Computed values

Formula	Case	Method	Distance from the C atom to its nearest neighbour, O (charge -2) [Å]
rhombohedral perovskite LaAlO3	C at an interstitial site	r²SCAN	1.43